Simulation summary

At the DFT (r2SCAN) level, LiTi2TaN4 [Pmma, no. 51] shows a ΔHf of -1.61 eV atom⁻¹. At the hybrid DFT (HSE06) level, monoclinic double perovskite La2MgHfO6 shows a ΔHf of -3.46 eV atom⁻¹. At the r²SCAN+U level, Sr9Fe5WO21 [Cm, no. 8] shows a ΔHf of -2.55 eV atom⁻¹. According to DFT (r2SCAN), Mg4Al15Si13N35 [P3m1] has a ΔHf of -1.38 eV atom⁻¹.